Simulation summary

Q: What does r2SCAN molecular dynamics give for one impact of a neutral 5 eV Ar atom on (0001) surface of graphite (incident at 60° from the normal, on a line that passes 1.42 Å from C at the top and 1.17 Å from C at the top, slab at 0 K) (remark: not checked against measurements; one trajectory, not a mean)?
A: The exit angle of the reflected Ar (from the normal) is 67 degrees and the scattering angle of the reflected Ar (from its incident direction) is 53 degrees.